When Pd on Hf's site in monoclinic HfO2 [P21/c] (charge -3, spin 1/2, about C1 symmetry, nucleus: O with 3 Hf at 2.05 to 2.17 Å and 1 Pd at 2.12 Å, 2.12 Å from the atom with the most spin) is calculated with r²SCAN on HSE06 geometries, the ¹⁷O C<sub>Q</sub> is -0.94 MHz and the Voronoi atomic spin population ρ is 0.039 electrons.
When F on O's site next to La on Hf's site in HfZrO4 [Pc] (polar orthorhombic phase, Hf and Zr in alternate (001) planes, charge +1, spin 1/2, on the O site with 1 Hf and 2 Zr at a mean 2.11 Å, about C1 symmetry, nucleus: O with 1 O at 2.07 Å, 1 Hf at 2.10 Å, 1 Zr at 2.11 Å and 1 La at 2.32 Å, with the most spin) is calculated with r²SCAN on HSE06 geometries (remark: a lower, rearranged state exists), the ¹⁷O C<sub>Q</sub> is -7.93 MHz and the Voronoi atomic spin population ρ is 0.483 electrons.
We ran r²SCAN on HSE06 geometries on Tc substituting for Ga in β-Ga<sub>2</sub>O<sub>3</sub> [C2/m] (charge +3, spin 1/2, on the Ga site with 4 O at a mean 1.84 Å, about Cs symmetry, nucleus: O with 1 Tc at 1.75 Å and 1 Ga at 2.18 Å, 1.75 Å from the atom with the most spin) and found that its ¹⁷O C<sub>Q</sub> is 3.18 MHz and its Voronoi atomic spin population ρ is 0.050 electrons.
When Y substituting for Al paired with C substituting for O in alpha-Al<sub>2</sub>O<sub>3</sub> (charge -1, spin 1/2, about C1 symmetry, nucleus: O with 4 Al at 1.85 to 1.96 Å, 2.65 Å from the atom with the most spin) is calculated with r²SCAN on HSE06 geometries, the ¹⁷O C<sub>Q</sub> is 2.01 MHz and the Voronoi atomic spin population ρ is 0.030 electrons.
When P on Si's site next to Sn on Si's site in α-quartz SiO2 [P3221] (charge 0, spin 1/2, about C1 symmetry, nucleus: O with 1 P at 1.49 Å and 1 Sn at 2.17 Å, 2.17 Å from the atom with the most spin) is calculated with r²SCAN on HSE06 geometries, the ¹⁷O C<sub>Q</sub> is -4.80 MHz and the Voronoi atomic spin population ρ is 0.138 electrons.
When N on O's site next to Nb on Zr's site in monoclinic ZrO2 [P21/c] (charge +1, spin 1/2, on the O site with 3 Zr at a mean 2.09 Å, about C1 symmetry, nucleus: O with 1 Nb at 1.91 Å and 2 Zr at 2.18 to 2.26 Å, 2.66 Å from the atom with the most spin) is calculated with DD-PBE0 on HSE06 geometries (remark: this charge is never the stable one; the sign means little, as η is near 1), the ¹⁷O C<sub>Q</sub> is -1.44 MHz.